With SevenNet-l3i5 (machine-learned potential), we obtain for Ba2RuNbO6 [P4/mmm] ((001) in-plane biaxial strain of +1%) an average volume per atom of 14 Å^3/atom.
Calculations on InAl2P3 [P3m1] (external pressure of 2 GPa) with PBE+D3(BJ) yield an average volume per atom of 21 Å^3/atom.
With MACE-MPA-0 (machine-learned potential), we obtain for MnCo3 [P-6m2] an average volume per atom of 11 Å^3/atom.
With PBEsol, we obtain for TaNbCo4 [R-3m] ((0001) in-plane biaxial strain of +4.5%) an average volume per atom of 13 Å^3/atom.